r2SCAN with HSE06 band edges predicts that W substituting for Re (WRe) in Li$_5$ReO$_6$ (C2/m, No. 12) (at the allowed chemical potentials that minimize its formation energy) has a formation energy with Fermi level at valence band top (charge +3) of -1.59 eV, a formation energy with Fermi level at valence band top (charge 0) of 1.33 eV and a formation energy with Fermi level at valence band top (charge -1) of 2.51 eV.
r2SCAN with HSE06 band edges predicts that Fe substituting for Hf (FeHf) in Sr$_2$Hf$_3$O$_8$ (C2/m, No. 12) (4h site at (0, 0.26, 0.5), under the most favorable growth conditions for the defect) has a formation energy with Fermi level at valence band top (charge -4) of 19.18 eV.